Calculated properties

formula, symmetry, case, functional, remark, electron band mass [m_0]
RbPb2I5, I4/mcm, at 4 GPa, PBEsol+D3, -, 0.33
trigonal Zr2HfO6, No. 164, -, DFT-PBEsol, -, 0.83
ZnHfO3, R3c, +4.5% shear strain between [11-20] and [0001], optB88-vdW, -, 0.40
orthorhombic ordered ZrGe0.5Si0.5O4, No. 35, -, mBJ, -, 2.37
ordered W0.5Mo0.5Se2, -, "two-dimensional structure, +1.6% biaxial strain in its plane", GFN1-xTB (tight binding), -, 0.53
sulvanite-type Cu3TaSe4, P-43m, +2.4% uniaxial strain along [111], LDA+U, -, 0.97
orthorhombic TiK2Cl4Br2, No. 44, -, DFT-PBEsol, doubtful, 1.88
trigonal AlGaBP3, No. 156, -, DFT (r2SCAN), -, 0.44
monoclinic CdZnMg4O6, No. 6, "+1% biaxial strain in the (001) plane, other dimensions held", DFT-PBEsol, -, 0.27
monoclinic Sn2PbBaO6, No. 6, -, DFT-PBEsol, -, 0.22
trigonal InKBr2, No. 164, -, DFT (LDA), -, 0.37
monoclinic ordered Ge1.5Si1.5N4, No. 5, +1% uniaxial strain along [100], PBEsol+D3(BJ), -, 0.38
rhombohedral ZnMg6O7, No. 166, +1% biaxial strain in the (11-20) plane, DFT-PBE, -, 0.41
tetragonal GaLaBaO4, No. 107, -, DFT (r2SCAN), -, 0.62
tetragonal ordered In0.5Ga0.5N, No. 115, +1.5% uniaxial strain along [001], DFT-PBEsol, doubtful: the gap is so narrow that the bands may be inverted, 0.04
trigonal ScInO3, No. 156, -1.2% biaxial strain in the (11-20) plane, vdW-DF-cx, -, 0.35
rhombohedral TiFe2PbO6, No. 146, -, DFT-PBEsol, doubtful, 4.75
cubic SnK2Br6, -, -1.6% biaxial strain in the (001) plane, DFT-PBEsol, -, 0.27
tetragonal SnZrSr2O6, No. 87, -, DFT-PBE, -, 0.50
trigonal ordered In0.5Ga0.5S0.5Se0.5, No. 156, +1.5% biaxial strain in the (0001) plane, GLLB-SC, -, 0.14
HfZr3O8, Pmm2, "+2.4% biaxial strain in the (100) plane, other dimensions held", DFT-PBE, -, 0.86
trigonal AlYN2, No. 156, -, RPBE, -, 0.25
monoclinic ordered Ga1.5Al0.5O3, No. 8, +0.8% uniaxial strain along [010], DFT-PBE, -, 0.26
PtZrS2Se2, -, "two-dimensional structure, +0.75% uniaxial strain in its plane, at right angles to a shortest lattice vector", GFN1-xTB (tight binding), doubtful, 0.70